Computed values

Within PBEsol ΔSCF on r2SCAN+rVV10 geometries, a surface O atom (bonded to H and Si, and to Ga of the adsorbate; donating an H bond to O; 0.1 Å below the adsorbate-free surface's top heavy atom) beside the adsorbed product of the step O-H* + GaMe3 → O-GaMe2* + CH4 on α-cristobalite SiO2(101) with 4.9 single silanols per nm² (coverage 0.61 per nm²) (remark: its lab check passed, but had no case like this; the product may have lower forms) is found to have an O 1s core ionization energy (relative to the vacuum level of the surface with no adsorbate, calibrated using one experimental peak) of 539.06 eV and a XPS chemical shift of O 1s from the substrate component of 1.11 eV.
An O atom (bonded to C and Al; accepting 2 H bonds from N) of intact adsorbed AlMe2(OiPr) on β-Si3N4(0001) with 6.0 NH2 and 6.0 NH per nm² (coverage 0.67 per nm²) was studied in PBEsol ΔSCF on r2SCAN+rVV10 geometries (remark: its lab check passed, but had no case like this), where its O 1s core ionization energy (relative to the vacuum level of the surface with no adsorbate, calibrated using one experimental peak) equals 534.76 eV.
Within HSE06 ΔSCF on r2SCAN+rVV10 geometries, an O atom (in C2H5O2; bonded to H and C) of reacted acetic acid (turned into C2H5O2 (with H from the slab, on Si)) on hydrogen-passivated Si(110) surface with one H per outermost Si atom (θ = 0.80 nm⁻²) (remark: other products may be lower) is found to have an O 1s core ionization energy (relative to the vacuum level of the surface with no adsorbate, calibrated using one experimental peak) of 537.57 eV.
An O atom (in C2F3O2; bonded to C) of reacted CF3COOH (split into C2F3O2 (on Mo) and H (on Mo)) on Mo(110) surface with a 1/2 ML (2×1) oxygen overlayer in threefold sites (θ = 0.89 nm⁻²) was studied in RPBE ΔSCF on r2SCAN+rVV10 geometries (remark: its lab check passed, but had no case like this; other products may be lower), where its O 1s core-level binding energy relative to E_F (calibrated against one experimental peak) equals 531.26 eV.
Within PBEsol ΔSCF on r2SCAN+rVV10 geometries, a surface O atom (bonded to 2 Al, and to Al of the adsorbate; accepting an H bond from O; level with the adsorbate-free surface's top heavy atom) beside the adsorbed product of the step O-H* + AlMe2(OiPr) → O-AlMe(OiPr)* + CH4 on surface-hydroxylated (0001) α-Al2O3 (areal density of bridging OH = 15.3 nm⁻²) (θ = 0.73 nm⁻²) (remark: its lab check passed, but had no case like this; the product may have lower forms) is found to have an O 1s core ionization energy (relative to the vacuum level of the surface with no adsorbate, calibrated using one experimental peak) of 533.99 eV and a XPS chemical shift of O 1s from the substrate component of -0.35 eV.
An O atom (bonded to C and Si; one of 2 alike) of gaseous dimethoxydimethylsilane (SiMe2(OMe)2) (in the isolated-molecule limit) was studied in HSE06 ΔSCF on r2SCAN+rVV10 geometries, where its vacuum-referenced O 1s core-level binding energy calibrated against one experimental peak equals 537.68 eV and its O 1s binding energy shift relative to O bonded to 2 H in gas-phase H2O equals -2.22 eV.
A surface O atom (bonded to 4 Hf; 2.8 Å below the surface's top heavy atom; one of 8 alike) of hydroxylated (001) surface of monoclinic HfO2 with 7.6 bridging OH groups per nm² was studied in r2SCAN ΔSCF on r2SCAN+rVV10 geometries (remark: its lab check passed, but had no case like this), where its vacuum-referenced O 1s core-level binding energy calibrated against one experimental peak equals 535.68 eV, its XPS chemical shift of O 1s from the substrate component equals 0.38 eV, its initial-state component of the O 1s binding energy shift with respect to the substrate line equals 0.28 eV and its final-state component of the O 1s CLS (referenced to the substrate line) equals 0.10 eV.
Within PBEsol ΔSCF on r2SCAN+rVV10 geometries, an O atom (in CH3O; bonded to C, and to Al of the surface) of reacted MeOH (split into CH3O (on Al) and H (on N)) on bare AlN (10-10) substrate (θ = 1.08 nm⁻²) (remark: its lab check passed, but had no case like this; other products may be lower) is found to have an O 1s core ionization energy (relative to the vacuum level of the surface with no adsorbate, calibrated using one experimental peak) of 535.58 eV.
Within r2SCAN ΔSCF on r2SCAN+rVV10 geometries, an O atom (bonded to C; O-C 1.17 Å; one of 3 alike) of intact adsorbed Mo(CO)6 on bare Ir(111) (coverage 0.98 per nm²) (remark: its lab check passed, but had no case like this; at best metastable, as a reacted form is lower) is found to have an O 1s core-level binding energy relative to E_F (calibrated against one experimental peak) of 531.15 eV.
Within r2SCAN ΔSCF on r2SCAN+rVV10 geometries, an O atom (bonded to C, and to Al of the surface; one of 2 alike) of intact adsorbed W(CO)6 on bare NiAl(110) (coverage 1.08 per nm²) (remark: its lab check passed, but had no case like this; at best metastable, as a reacted form is lower) is found to have an O 1s core-level binding energy relative to E_F (calibrated against one experimental peak) of 531.63 eV.
Within r2SCAN ΔSCF on r2SCAN+rVV10 geometries, a surface O atom (bonded to H and 3 Ti; level with the surface's top heavy atom; one of 4 alike) of fully oxygen-covered TiN(111), with the O adatoms extending the N sublattice and a third of them carrying H (remark: its lab check passed, but had no case like this; an idealized termination) is found to have an O 1s core-level binding energy relative to E_F (calibrated against one experimental peak) of 532.67 eV.
A surface O atom (bonded to H and Ta; donating an H bond to O; 1.2 Å below the surface's top heavy atom; one of 3 alike) of amorphous Ta2O5 with a surface OH density of 4.7 nm⁻² was studied in HSE06 ΔSCF on r2SCAN+rVV10 geometries (remark: its lab check passed, but had no case like this; one small patch, and a learned potential made the glass; the surface is metastable, as it has a lower form), where its vacuum-referenced O 1s core-level binding energy calibrated against one experimental peak equals 535.56 eV and its XPS chemical shift of O 1s from the substrate component equals 0.25 eV.
Within PBEsol ΔSCF on r2SCAN+rVV10 geometries, a surface O atom (bonded to H and Ga, and to Ti of the adsorbate; 0.9 Å below the adsorbate-free surface's top heavy atom) beside the adsorbed product of the step O-H* + TiCl4 → O-TiCl3* + HCl on amorphous InGaZnO4 with a surface OH density of 6.9 nm⁻² (θ = 0.86 nm⁻²) (remark: its lab check passed, but had no case like this; one small patch, and a learned potential made the glass; the surface is metastable, as it has a lower form; the product may have lower forms) is found to have an O 1s core ionization energy (relative to the vacuum level of the surface with no adsorbate, calibrated using one experimental peak) of 536.89 eV and a XPS chemical shift of O 1s from the substrate component of 2.25 eV.
Within PBEsol ΔSCF on r2SCAN+rVV10 geometries, an O atom (bonded to 2 Si of the surface) of reacted O3 (split into 2 × O (on Si) and O (on Co and Si)) on (111)-oriented CoSi2 with a bare surface ending in the atomic planes Si, Co, Si (θ = 0.91 nm⁻²) (remark: its lab check passed, but had no case like this; other products may be lower) is found to have an O 1s core-level binding energy relative to E_F (calibrated against one experimental peak) of 531.09 eV.
The mean line of the regular O atoms inside the amorphous ZrO2 in a stack of bilayer of a-ZrO2 on top of a-SiO2 was studied in PBEsol ΔSCF on HSE06 geometries (remark: one small model of the interface), where its XPS binding energy of O 1s from the valence-band edge of amorphous ZrO2, with single-line calibration to experiment equals 528.45 eV.
A surface O atom (bonded to In, and to Mo of the adsorbate; 0.8 Å above the adsorbate-free surface's top heavy atom) beside the adsorbed product of the step O-H* + MoO2Cl2 → O-MoO2Cl* + HCl on hydroxylated bixbyite In2O3(111) substrate with 3.4 × 10¹⁴ bridging OH groups/cm² (θ = 0.56 nm⁻²) was studied in r2SCAN ΔSCF on r2SCAN+rVV10 geometries (remark: its lab check passed, but had no case like this; the product may have lower forms; less sure, as electrons probably drifted into a level that the hole pulls down), where its O 1s core ionization energy (relative to the vacuum level of the surface with no adsorbate, calibrated using one experimental peak) equals 535.95 eV, its XPS chemical shift of O 1s from the substrate component equals 2.08 eV and its final-state component of the O 1s CLS (referenced to the substrate line) equals 0.20 eV.